Computed values

When the (20-21) surface of Hf2Zr6N (space group P-3m1) is calculated with r²SCAN, the WF is 3.8 eV.